DFT results

compound  system  functional  remark  equilibrium charge state over the entire bandgap of amorphous InGaZn₄O₇ [e]
defect complex of an oxygen vacancy and an added hydrogen atom near the a-HfO₂/a-InGaZn₄O₇ heterointerface  distance from interface 1 into the amorphous HfO₂: 0.2 Å  HSE06  one site in one model; shallow levels aren't counted; the passivant doesn't stay bonded at the defect; includes a wider rearrangement of the stack  3
Al_Zn near the a-Al₂O₃/a-InGaZn₄O₇ interface  distance from interface 1 into the amorphous InGaZn₄O₇: 2.3 Å  TASK  one site in one model; shallow levels aren't counted  1